First-principles data

We ran r2SCAN+rVV10 and r2SCAN on InSiTe3 (C2/m) and found that its average LO phonon energy is 17 meV.
We ran DFT-r2SCAN on half-Heusler LiZnAs (F-43m) (remark: signs depend on the cell's orientation) and found that its frequency-doubling coefficient d14 is -111 pm/V.
When CB electrons in PdP₂O₆ (C2/c, No. 15) is calculated with r2SCAN + SOC, the thermopower at 900 K for a doping level of 1e+18 cm⁻³ is -796 μV/K, the thermopower at 900 K for a doping level of 1e+19 cm⁻³ is -597 μV/K, the thermopower at 900 K for a doping level of 1e+20 cm⁻³ is -399 μV/K and the thermopower at 900 K for a doping level of 1e+21 cm⁻³ is -199 μV/K.
When CB electrons in ZnRb₂H₄ (Pnma, No. 62) is calculated with HSE06 + SOC, the thermopower at 300 K for a doping level of 1e+18 cm⁻³ is -573 μV/K, the thermopower at 300 K for a doping level of 1e+19 cm⁻³ is -377 μV/K, the thermopower at 300 K for a doping level of 1e+20 cm⁻³ is -193 μV/K and the thermopower at 300 K for a doping level of 1e+21 cm⁻³ is -48 μV/K.